First-principles data

According to DFT (r2SCAN), an ordered substitutional alloy with Be occupying 1/8 of the Al sites in AlN (P6_3mc) (WZ structure, P3m1 Al7BeN8 cell, charge state q = 0, tension ∥ [0001], other σ_ij = 0) has an E_strain at tensile strain ε = 11.2% of 106.5 meV atom⁻¹.
According to DFT (r2SCAN), an ordered alloy with Ge on 1 of 2 Si sites in Si (Fd-3m) (neutral SiGe cell of symmetry F-43m, in shear on (111) along [11-2], other stresses relaxed) has an energy increase ΔE relative to the unsheared crystal at 21% shear strain of 127.0 meV atom⁻¹, an energy increase ΔE relative to the unsheared crystal at 24.5% shear strain of 163.0 meV atom⁻¹, an energy increase ΔE relative to the unsheared crystal at 28% shear strain of 199.9 meV atom⁻¹, an energy increase ΔE relative to the unsheared crystal at 31.5% shear strain of 238.6 meV atom⁻¹, an energy increase ΔE relative to the unsheared crystal at 35% shear strain of 277.8 meV atom⁻¹ and an energy increase ΔE relative to the unsheared crystal at 38.5% shear strain of 314.7 meV atom⁻¹.